DFT results

InGaZnO₄ in a low-density amorphous state at 4.75 g/cm³, O atom (bonded to 1 In and 2 Ga; 2.70 Å from the defect) at an O vacancy (charge 0; the missing O was bonded to 2 Ga and 1 Zn; nearest metals Zn at 1.3 Å, Ga at 1.6 Å, Ga at 1.7 Å, Ga at 3.5 Å and In at 3.8 Å)
functional: DFT-r2SCAN
remark: not checked against measurements; a learned potential made the glass; with the core hole its sign may differ
O 1s binding energy shift without final-state effects, relative to the O average in the defect-free film: -0.47 eV
initial-state ΔBE(O 1s) vs. the same atom without the defect: 0.07 eV

a-SiO₂ slab with 4.1 surface OH per nm², reaction Ru(chd)(CO)3 → Ru(chd)(CO)2* + CO (Ru(chd)(CO)3 = tricarbonyl(1,3-cyclohexadiene)ruthenium) at a full inhibitor layer of butylphosphonic acid (bound by BuPO3H2 + OH* → PC4H10O3* + H2O; 3.4 per nm²), less one molecule per cell,, surface cell area 1.45 nm², p = 10 Pa
functional: transition-state theory on ωB97M-V//r²SCAN+rVV10
remark: not checked against measurements; from a constrained structure, not a true saddle; one patch of a glass that a learned potential made; the slab has a lower form; with estimated vibrations
base-10 logarithm of the per-site net rate in s⁻¹ at 150 °C, assuming no competing reactions: -12.5
base-10 logarithm of the per-site net rate in s⁻¹ at 250 °C, assuming no competing reactions: -10.1
base-10 logarithm of the per-site net rate in s⁻¹ at 350 °C, assuming no competing reactions: -8.5